Ba$_{2}$ZnBi$_{2}$(010) [Ibam] on top of MgS(100) [Fm$\bar{3}$m] by r2SCAN+rVV10 -> interface separation energy 0.45 J/m^2, minimum atom–atom distance between film and substrate 3.08 angstrom, interface dipole -0.65 eV
TiGa$_{3}$(001) [I4/mmm] on top of Sr$_{3}$Sn$_{2}$O$_{7}$(100) [Cmcm] by r2SCAN+rVV10 (remark: this method failed a lab check: work of separation) -> interface separation energy 0.95 J/m^2
Ba$_{3}$W$_{2}$O$_{9}$(01$\bar{1}$2) [R$\bar{3}$c] on top of Cu$_{2}$GeS$_{3}$(010) [Cc] by r2SCAN+rVV10 -> interface separation energy 0.65 J/m^2, minimum atom–atom distance between film and substrate 1.83 angstrom, interface dipole -1.74 eV
Fm-3m Co2MnAl(110) on I-42d ZnSnP2(110) by r2SCAN+rVV10 (remark: this method failed a lab check: work of separation) -> interface separation energy 2.82 J/m^2